Calculated properties

Tl2CdGeTe4 (I-42m), (110) surface
functional: DFT (r2SCAN)
valence band maximum below the vacuum level: 4.6 eV

Ga5Ta2 (P4/mbm, no. 127)
functional: the bands' velocities (r2SCAN, with PBEsol's spin-orbit correction)
ħω_p (r2SCAN, incl. any SOC correction): 3.33 eV

VSbO5 (Cc, no. 9)
functional: r2SCANh
remark: without LO-TO splitting
highest optical phonon frequency at Γ: 1104 cm^-1

In2AgAsTe2 (Cc, no. 9), temperature: 300
functional: Boltzmann equation in r2SCAN+rVV10
average κ_L at 300 K (BTE, r2SCAN): 1.92 W/m·K
κ_lat along the lowest-conductivity axis (T = 300 K, r2SCAN+rVV10): 1.61 W/m·K
maximum-to-minimum directional phonon thermal conductivity ratio at 300 K from vdW-corrected r²SCAN: 1.34
r2SCAN+vdW average phonon linewidth-to-frequency ratio at 300 K: 3.2 %
r2SCAN BTE coherent share of κ_lat at 300 K: 5.10 %

8H-zinc sulfide
functional: hybrid DFT (HSE06)
κ-weighted median phonon MFP (HSE06, BTE, 300 K): 333.5 nm
direction-averaged LTC in the isotopically pure limit at 300 K (phonon BTE at the HSE06 level): 31.35 W/m·K
HSE06-BTE ratio of four-phonon to total scattering for heat-conducting modes at T = 300 K: 16.4 %

In3Pd2 (P-3m1, no. 164)
functional: r2SCAN+rVV10
net magnetic moment μ: 0.0 μB per atom

BiInTa2O8 (P-1), (010) surface
functional: r2SCAN+rVV10
specific surface energy: 1.1 J m-2

Hf3Te2 (I4/mmm)
functional: r2SCAN+rVV10
ΔE_f: -0.7 eV atom⁻¹

BaW2O6 (Pmma)
functional: hybrid DFT (HSE06)
density: 8.08 g/cc
energy above the convex hull of competing phases: 104 meV per atom

LiSc2Pt2 (P4/mbm)
functional: DFT (r2SCAN)
density: 8.67 g/cc
energy above the convex hull of competing phases: 55 meV per atom
cohesive energy of the solid: 5.21 eV atom⁻¹
DOS(E_F): 0.64 per eV per atom

magnesium hexafluorosilicate (R-3, no. 148)
functional: DFT (r2SCAN)
fraction of the positive contribution to thermal expansion canceled by modes with negative Grüneisen parameters at 300 K (r2SCAN): 0.00 %
α_V/3 at 300 K (r2SCAN, full QHA): 27.3 10⁻⁶/K
highest linear thermal expansivity over all directions at 300 K from r2SCAN: 35.8 10⁻⁶/K
lowest linear thermal expansion coefficient in any direction at 300 K (r2SCAN): 2.4 10⁻⁶/K
lowest axial thermal expansivity at 300 K from DFT with the r2SCAN functional: 2.4 10⁻⁶/K

AlGaCu2O4 (P-3m1, no. 164)
functional: Boltzmann equation in the hybrid HSE06
κ_ph anisotropy ratio (max/min, 300 K, HSE06-BTE): 1.67
LTC in the most thermally resistive direction at 300 K from the phonon Boltzmann equation at the HSE06 level: 31.03 W/m·K
mode-averaged phonon linewidth normalized by frequency at 300 K with the HSE06 hybrid functional: 1.1 %
orientationally averaged κ_ph at T = 300 K from the BTE with HSE06 force constants: 38.01 W/m·K